Computed values

Compound  Symmetry  System  Functional  Remark  Site preference energy over interstitial P (positive when the interstitial is less stable, any replaced atom going to the bulk) [eV]
cubic aluminium (Al)  Fm-3m, no. 225  point defect P_{Al}, 108-atom host supercell  r2SCAN  not checked against measurements  1.89